According to DFT (PBEsol), CuPtF4 in Immm, No. 71 (+3% uniaxial strain along [100]) has a magnetization M of 0.1 μB/atom.
At the DFT (r2SCAN) level, Zr4AlIn in Pmmn shows a mean atomic volume of 21 Å3/atom.
At the mBJ level, CrNa3H6 in C2/m, No. 12 (-1.5% biaxial strain in the (001) plane) shows an electron effective mass of 1.73 m₀.
According to PBEsol+D3, K2NiF4-type Ca2GeO4 in I4/mmm (-0.75% biaxial strain in the (100) plane) has a calculated electronic band gap of 3.2 eV.
According to MACE-MPA-0 (machine-learned potential), SnCo2Ni5 in I4/mmm, No. 139 has a formation energy per atom of 0.0 eV/atom.
At the DFT (r2SCAN) level, W2Nb5 in R-3m, No. 166 shows a density of states within about 0.2 eV of the Fermi energy of 0.984 states/eV per atom.
At the MACE-MPA-0 (machine-learned potential) level, TiVCr in Imma (on the lattice of TiTaCr) shows a compression modulus of 78 GPa.
According to OFR2, Pt8Ti in I4/mmm, No. 139 (-3% uniaxial strain along [110]) has a density of states within about 0.2 eV of the Fermi energy of 0.928 states/eV per atom.